Simulation summary

| Formula | Symmetry | System | Method | Remark | Gradient of formation energy against tensile biaxial strain, (001) plane, charge -1, p-type limit (EF at VBM) [meV/%] | dE_f/dε for uniaxial stress ∥ [100] (ε > 0 in tension, q = -1, EF = E_VBM, min. over orientations) [meV/%] | max. dE_f/dε over orientations (uniaxial stress ∥ [100], tensile ε > 0, q = -1, EF = E_VBM) [meV/%] |
|---|---|---|---|---|---|---|---|
| α-Al2O3 | R-3c | Cl on O's site next to Si on Al's site, in its lowest form at each charge | DD-r2SCAN | the supercell may bias an open shell's anisotropy; not checked against measurements | -771 | -335 | -214 |